First-principles data

Formula; Symmetry; Case; Method; Remark; Result
Ti2SnO6; P-31m; (10-10) surface, 13.0 Å film; HSE; -; VBM depth below vacuum 7.6 eV
potassium sodium yttrium iodide (K2NaYI6); R3, rhombohedral; I-site S (site 2 of 2), substituted fraction x = 1/18; HSE; -; "lattice parameter a 8.446 Å; lattice parameter c 21.33 Å; mean dopant-site bond length (CN = 4) 3.090 Å; lattice volume change on a per-atom basis -1.280 %"
In3Ga3PSb5; Cm, monoclinic; -; MACE-MPA-0 (machine-learned potential); -; B_0 47 GPa
intermetallic ZrTiCuAu3; Imm2, orthorhombic; -; r²SCAN; -; volume per atom 17 A^3/atom
intermetallic TiPt2Al4(10-11); R-3m, rhombohedral; slab thickness = 10.9 Å; PBEsol+SOC; -; vacuum work function 4.6 eV
intermetallic YScPt; P31m, trigonal; Y-site Ti, substituted fraction x = 1/9; PET-OMAD-S (machine-learned potential); -; energy of substitution 1.2 eV
Zn7S5Te2; Cm, monoclinic; neutral Zn vacancy (site 3 of 7), cell size N_atoms = 28; HSE; doubtful: the moment doesn't fit the electron count, so bands are partly filled on this k-mesh; "calculated largest spacing between adjacent energy levels near the Fermi level 2.021 eV; calculated E_LUMO − E_HOMO 0.000 eV; net spin magnetization integrated over the cell 1 Bohr magnetons; maximum local spin moment 0.433 Bohr magnetons"
strontium indium iodide (SrIn2I4); C2/m, monoclinic; -; GGA-PBEsol; -; B_0 11 GPa